First-principles data

| Compound | Space group | System | Functional | Remark | Substitution energy E_sub [eV] |
|---|---|---|---|---|---|
| In₅GaAs₅Sb | #8 | sulfur-on-arsenic substitution (site 1 of 5), 1 in 15 | N12 | doubtful | -0.07 |
| Sc₂S₃ | - | fluorine-on-sulfur substitution (3-fold site) in a sheet, 1 in 21 | LDA | doubtful: it includes the strain energy of another functional's geometry | -2.43 |
| LaIr₄B₄ | #86 | phosphorus-on-boron substitution, 1 in 16 | SG4 | doubtful: it includes the strain energy of another functional's geometry | 0.56 |
| Pb4S3Se | Cmmm | Bi substituting for Pb (next to 5 S and 1 Se), 1 in 16 | SG4 | doubtful: it includes the strain energy of another functional's geometry | 0.69 |